DFT results

Sr₂AgCl₆ (space group #14) / r2SCAN+rVV10 / 4d-projected electron count per Ag site in the occupied bands: 9.5 / occupied Ag 4d band center relative to the valence band maximum: -3.31 eV / 3p-projected electron count per Cl site in the occupied bands: 5.7 / occupied Cl 3p band center relative to the valence band maximum: -2.13 eV
K₂Pa₂NpSe₆ (space group #12) / r2SCAN+rVV10 / 3p-projected electron count per K site in the occupied bands: 6.0 / occupied K 3p band center relative to the valence band maximum: -15.20 eV / 6d-projected electron count per Pa site in the occupied bands: 2.3 / 5f-projected electron count per Pa site in the occupied bands: 1.9 / occupied Pa 5f band center relative to the valence band maximum: -1.00 eV / 6d-projected electron count per Np site in the occupied bands: 1.9
Mo5Cr11 (space group Pm) / DFT (r2SCAN) / 4d-projected electron count per Mo site in the occupied bands: 5.3 / centroid of the occupied Mo 4d PDOS (EF = 0): -2.86 eV / 3d-projected electron count per Cr site in the occupied bands: 5.0 / centroid of the occupied Cr 3d PDOS (EF = 0): -2.45 eV
C₁₅H₁₁NO₄ (space group #2) / r2SCAN+rVV10 / 2p-projected electron count per N site in the occupied bands: 3.3 / occupied N 2p band center relative to the valence band maximum: -5.93 eV
Cs₂YGaCl₆ (space group #14) / r2SCAN+rVV10 / 3p-projected electron count per Cl site in the occupied bands: 5.5 / occupied Cl 3p band center relative to the valence band maximum: -2.55 eV
Cu₆AuZn₁₂ (space group #148) / DFT (r2SCAN) / 3d-projected electron count per Cu site in the occupied bands: 9.8 / centroid of the occupied Cu 3d PDOS (EF = 0): -3.49 eV / 5d-projected electron count per Au site in the occupied bands: 9.8 / centroid of the occupied Au 5d PDOS (EF = 0): -5.72 eV / 3d-projected electron count per Zn site in the occupied bands: 10 / centroid of the occupied Zn 3d PDOS (EF = 0): -7.98 eV
C₁₅H₁₁N₃O₃ (space group #9) / r2SCAN+rVV10 / 2p-projected electron count per C site in the occupied bands: 2.7 / occupied C 2p band center relative to the valence band maximum: -4.94 eV / 1s-projected electron count per H site in the occupied bands: 0.6 / occupied H 1s band center relative to the valence band maximum: -6.66 eV / 2p-projected electron count per O site in the occupied bands: 4.5 / occupied O 2p band center relative to the valence band maximum: -3.84 eV
La6CoPtIn2 (space group P-1) / DFT (r2SCAN) / 5d-projected electron count per La site in the occupied bands: 2.1 / centroid of the occupied La 5d PDOS (EF = 0): -1.74 eV / 4f-projected electron count per La site in the occupied bands: 0.2 / centroid of the occupied La 4f PDOS (EF = 0): -1.55 eV / 3d-projected electron count per Co site in the occupied bands: 7.9 / centroid of the occupied Co 3d PDOS (EF = 0): -2.11 eV
Sc₄COS₂ (space group #10) / DFT (r2SCAN) / 3p-projected electron count per S site in the occupied bands: 4.8 / centroid of the occupied S 3p PDOS (EF = 0): -5.14 eV
Ca₂BiInO₆ (space group #148) / DFT (r2SCAN) / 6s-projected electron count per Bi site in the occupied bands: 0.9 / occupied Bi 6s band center relative to the valence band maximum: -8.19 eV / 6p-projected electron count per Bi site in the occupied bands: 1.1 / occupied Bi 6p band center relative to the valence band maximum: -3.52 eV / 5s-projected electron count per In site in the occupied bands: 0.6 / occupied In 5s band center relative to the valence band maximum: -5.11 eV
K₃BiSc₂Se₆ (space group #12) / r2SCAN+rVV10 / 4p-projected electron count per Se site in the occupied bands: 4.9 / occupied Se 4p band center relative to the valence band maximum: -1.76 eV
RbAg₂BiCl₆ (space group #146) / r2SCAN+rVV10 / 6p-projected electron count per Bi site in the occupied bands: 1.8 / 3p-projected electron count per Cl site in the occupied bands: 5.6 / occupied Cl 3p band center relative to the valence band maximum: -2.93 eV